monoclinic Hf2Sn3Te10 [C2/m, no. 12] by r2SCAN+D3(BJ) => DOS within ~0.4 eV of EF 0.398 states/eV per atom
tetragonal Ga2GeMn5 [I-4m2, no. 119], -2% biaxial strain parallel to (001) by HSE12s (remark: not the ground state) => DOS within ~0.4 eV of EF 0.376 states/eV per atom, maximum site-projected spin moment 4.182 Bohr magnetons
m-Nb12O29, (100) biaxial strain, ε∥ = +1.6%, ε⊥ = 0 by DFT-LDA => DOS within ~0.4 eV of EF 0.173 states/eV per atom
La2Ni4RhB4 [Fmmm] by r2SCAN meta-GGA => DOS within ~0.4 eV of EF 0.551 states/eV per atom
Au2InSb [P21/m], P21/m order with 40% unlike pairs by DFT (PBEsol) (remark: doubtful) => DOS within ~0.4 eV of EF 0.380 states/eV per atom, total energy with respect to the Pm-ordered phase 8.203 meV atom⁻¹
monoclinic BP6Sb5 [C2/m, no. 12], with the lattice vectors of In5BP6 by TM => DOS within ~0.4 eV of EF 0.386 states/eV per atom
rhombohedral Au4In3Sb2Sn3 [R3m, no. 160], (0001) biaxial strain, ε∥ = +1%, ε⊥ = 0 by optB88-vdW => DOS within ~0.4 eV of EF 0.445 states/eV per atom
VSi2C3 [Cmc21], Cmc21 order with 44% unlike pairs by optB86b-vdW => DOS within ~0.4 eV of EF 0.409 states/eV per atom, spin polarisation in the vicinity of the Fermi level 46.09 %, maximum site-projected spin moment 0.859 Bohr magnetons
La8Al2Sb2SeS3 [C2/m] by r2SCAN meta-GGA => DOS within ~0.4 eV of EF 0.514 states/eV per atom
tetragonal Au12Mg3W [P4/mmm, no. 123] by HSE06 hybrid DFT => DOS within ~0.4 eV of EF 0.385 states/eV per atom
Hf4InC3 [P63/mmc] by r2SCAN meta-GGA => DOS within ~0.4 eV of EF 0.199 states/eV per atom
rhombohedral C2Ge5Si6Sn [R3m, no. 160] by GFN1-xTB (tight binding) => DOS within ~0.4 eV of EF 0.112 states/eV per atom